H_i near the a-HfO2/1L-WSe2 interface, site 0.4 Å deep in the WSe2 monolayer from interface 2, bound to 1 O (charge +1) or to 2 Hf (charge -1); r2SCAN+rVV10 (remark: one site in one model; one charge is only metastable; the same calculation in HSE06 missed its lab check); transition level above valence band of monolayer WSe2 (+1/0) 3.12 eV
selenium vacancy with an added hydrogen atom near the interface of amorphous Al2O3 on monolayer WSe2, located in the single layer of WSe2, 1.6 Å off interface #1; HSE06+D3(BJ) (remark: one site in one model; the passivant doesn't stay bonded at the defect; includes a wider rearrangement of the stack; the defect moves or rebonds away from this site; its depth differs with its charge; this method missed its lab check); transition level above valence band of monolayer WSe2 (+1/0) 0.99 eV; transition level above valence band of monolayer WSe2 (0/-1) 1.20 eV